DFT results

reaction C2H4* → 2 CH2* on Si/Ti-terminated C54-TiSi2(131) (axes a < b < c); optB88-vdW//rev-vdW-DF2 (remark: the same calculation in rev-vdW-DF2 missed its lab check); activation barrier from the adsorbed reactant: 1.38 eV; energy of the transition state relative to the gas-phase reactant: 0.07 eV
reaction IrF* → Ir* + F* on Ir(211) precovered with 5.5 F per nm², slab cell with a surface area of 1.09 nm²; optB88-vdW//rev-vdW-DF2 (remark: the same calculation in rev-vdW-DF2 missed its lab check on clean surfaces' barriers; the barrier may be too high, as the path starts above the reactants' lowest state); activation barrier from the adsorbed reactant: 1.54 eV; energy of the transition state less that on the clean surface, both relative to the gas: 1.51 eV
splitting of surface-bound SiOC(CH3)(CHC(CH3)(O)) into surface-bound acac and one Si adatom on the (10-11) face of Ru, acac: acetylacetonate; optB88-vdW//rev-vdW-DF2 (remark: the same calculation in rev-vdW-DF2 missed its lab check); activation barrier from the adsorbed reactant: 0.97 eV
AlHCl* → AlCl* + H* on Cu(111); RPBE//rev-vdW-DF2; activation barrier from the adsorbed reactant: 0.04 eV
reaction AlH(iPr-amd)* → Al(iPr-amd)* + H* on Al-terminated θ-CuAl2(001), iPr-amd: N,N'-diisopropylacetamidinate; rev-vdW-DF2 (remark: this method missed its lab check); activation barrier from the adsorbed reactant: 0.57 eV
the reaction Ni(iPr-dad)* → Ni* + iPr-dad* on Si-terminated NiSi2(111), iPr-dad: 1,4-diisopropyl-1,4-diazabutadiene; r2SCAN+rVV10//rev-vdW-DF2 (remark: the same calculation in rev-vdW-DF2 missed its lab check; the saddle has no imaginary mode on a rigid slab; the barrier may be too low, as DFT didn't follow the whole path); activation barrier from the adsorbed reactant: 0.77 eV
Mo–Cl bond cleavage in adsorbed MoCl, leaving Mo* and Cl*, on Mo3Si(110) with Si termination; RPBE//rev-vdW-DF2; activation barrier from the adsorbed reactant: 1.15 eV
cleavage of chlorine from surface-bound Al(C2H5)3Cl, with Al(C2H5)3 and Cl both staying adsorbed, on Al3Ta(110) terminated by aluminum; optB88-vdW//rev-vdW-DF2 (remark: the same calculation in rev-vdW-DF2 missed its lab check; the barrier may be too low, as DFT didn't follow the whole path); activation barrier from the adsorbed reactant: 0.48 eV
AlBr2* → AlBr* + Br* on Mo(111); r2SCAN+rVV10//rev-vdW-DF2 (remark: the same calculation in rev-vdW-DF2 missed its lab check); activation barrier from the adsorbed reactant: 0.10 eV
CH2C(O)CHCHCHCH* → CH2C(O)CHCCHCH* + H* on Rh(111); RPBE//rev-vdW-DF2; activation barrier from the adsorbed reactant: 0.58 eV
the reaction Al(N(CH3)2)F* → Al(N(CH3)2)* + F* on Al-terminated RuAl(100); RPBE//rev-vdW-DF2; activation barrier from the adsorbed reactant: 0.70 eV
SiBrI2* dissociation to SiBrI* + I* over the hexagonal MoSi2(10-11) surface with Si termination; rev-vdW-DF2 (remark: this method missed its lab check; the surface itself rearranges); activation barrier from the adsorbed reactant: 0.09 eV